Computed values

r²SCAN gives an O atom (bonded to 2 In and 2 Zn; 3.88 Å from the defect) at an O vacancy holding two H (charge +2; as one H on metal and a hydroxyl; the missing O was bonded to 1 Ga and 3 Zn; nearest metals Zn at 1.8 Å, Zn at 1.9 Å, Zn at 2.7 Å, Ga at 3.1 Å and In at 3.4 Å) in amorphous InGaZnO4 (remark: not checked against measurements; a learned potential made the glass; without the cell's charged background, about 0.2 eV higher per unit of positive charge; with the core hole its sign may differ) an initial-state O 1s binding-energy shift (relative to its element's mean in the defect-free film) of 0.52 eV and an initial-state O 1s binding-energy shift (relative to the same atom without the defect) of 0.07 eV.